First-principles data

Q: What does r2SCAN meta-GGA give for K₃GaF₆ (space group P2₁/c, no. 14)?
A: The average net Bader charge per K atom is 0.90 e, the average net Bader charge per Ga atom is 2.19 e and the average net Bader charge per F atom is -0.81 e.

Task: estimate the r2SCAN+rVV10 result for RbTl₂UCl₈ (space group P2/m, no. 10).
Answer: mean Bader atomic volume of rubidium 29.4 Å^3, mean Bader atomic volume of thallium 32.9 Å^3, mean Bader atomic volume of uranium 17.4 Å^3 and mean Bader atomic volume of chlorine 32.8 Å^3